{"compound": "LaZnSbO", "space_group": "P4/nmm", "method": "r2SCAN", "average electron effective mass [m0]": 0.19}
{"compound": "AuTiF6", "space_group": "P-1", "method": "r2SCAN+U+rVV10", "average electron effective mass [m0]": 13.00}
{"compound": "CaHBr", "space_group": "Cmcm", "method": "r2SCAN+rVV10", "average electron effective mass [m0]": 0.89}
{"compound": "CuMoTeO6", "space_group": "P21212", "method": "r2SCAN+rVV10", "average electron effective mass [m0]": 5.60}
{"compound": "Na2Cr2SiS6", "space_group": "C2/m", "method": "r2SCAN", "average electron effective mass [m0]": 2.10}
{"compound": "K4CeDy3S8", "space_group": "R-3m", "method": "r2SCAN+rVV10", "average electron effective mass [m0]": 0.66}
{"compound": "K2Co(NO2)2Cl2", "space_group": "P-1", "method": "r2SCAN+U", "average electron effective mass [m0]": 20.00}
{"compound": "AgAlS2", "space_group": "R-3m", "method": "r2SCAN", "average electron effective mass [m0]": 0.41}
{"compound": "C8H22I6N2", "space_group": "P-1", "method": "r2SCAN+rVV10", "average electron effective mass [m0]": 2.20}
{"compound": "Ra2CmOsO6", "space_group": "Fm-3m", "method": "r2SCAN", "average electron effective mass [m0]": 0.50}
{"compound": "CsRbHfF6", "space_group": "P-31c", "method": "r2SCAN", "average electron effective mass [m0]": 0.59}
{"compound": "Cs2GaBSe4", "space_group": "C2", "method": "r2SCAN+rVV10", "average electron effective mass [m0]": 0.82}
{"compound": "KPd(SO4)2", "space_group": "C2/m", "method": "r2SCAN", "average electron effective mass [m0]": 2.20}
{"compound": "KMn4(PO4)3", "space_group": "Pnma", "method": "r2SCAN+U", "average electron effective mass [m0]": 0.53}
{"compound": "Cs3PaTe8", "space_group": "I-42m", "method": "r2SCAN+rVV10", "average electron effective mass [m0]": 9.30}
{"compound": "Sr2PdF6", "space_group": "Cmce", "method": "r2SCAN", "average electron effective mass [m0]": 47.00}